First-principles data

GGA-PBE gives F3HLi2 [P-6m2] a net magnetic moment of 0.0 μB per atom.

r²SCAN+rVV10 predicts that V2WO6 [P42/mnm] has a net magnetic moment of 0.0 μB per atom.

HSEsol predicts that cubic CsSnCl3 [Pm-3m] has a formation energy of -1.5 eV per atom.

GGA-PBE gives C2ScW [I41/amd] a computed band gap of 0.0 eV.

r²SCAN predicts that CaCdClF3 [R3m] has a net magnetic moment of 0.0 μB per atom.

GGA-PBEsol gives Re6MnFe [Cmcm] a density of 18.76 g/cm³ and a states at Fermi level of 0.89 per eV per atom.

r²SCAN predicts that BaCoOS [Cmcm] has a spin polarisation of a current along its best direction of 0.0 %, a largest altermagnetic splitting of 0.00 eV and a mean altermagnetic splitting of 0.000 eV.

GGA-PBE gives BSi3W5 [P63/mcm] (nonmagnetic calculation) a volume of 14 Å³ per atom.

r²SCAN predicts that FeSi2U [P21/m] (nonmagnetic calculation) has a formation energy of -0.3 eV per atom.

r²SCAN gives CsHf2LaO6 [Pmc21] a net magnetic moment of 0.0 μB per atom.

r²SCAN+U+rVV10 fit to orders, Monte Carlo gives cubic perovskite thallium manganese chloride [Pm-3m] a Néel temperature by the fit to orders of 120 K. When TlMnCl3 (α) is measured, the Néel temperature is 112 K.

r²SCAN predicts that BeOsSi [P4/nmm] has a net magnetic moment of 0.0 μB per atom.